Calculations on Li2MgZrSe4 [P2/m] with Hartree-Fock yield an atomic volume of 22 Å3/atom.

With r2SCAN meta-GGA, we obtain for a neutral Co-on-Fe antisite in FeCo2 [P4/mmm] (24-atom cell) an average nearest-neighbor outward relaxation at the defect site of -0.004 Å and a largest displacement magnitude among host-lattice atoms of 0.019 Å.